Calculated properties

crystal	symmetry	system	functional	Seebeck coefficient with 10²¹ holes per cm³ at 900 K from the bands alone [μV/K]	conductivity mass with 10²¹ holes per cm³ at 900 K [mₑ]	complexity factor with 10²¹ holes per cm³ at 900 K	peak power factor with holes at 900 K for 10 fs [μW/(cm K²)]	peak power factor with holes at 900 K for 10 fs along the best axis [μW/(cm K²)]	ratio of the best axis's peak power factor with holes at 900 K to the worst axis's at that doping
MoTe2	R3m, No. 160	temperature: 900, bands: hse06, doping: 21	Boltzmann transport at a constant relaxation time (r²SCAN's bands fitted to HSE06's, with spin-orbit coupling)	157	1.29	2.2	53.9	77.6	11.1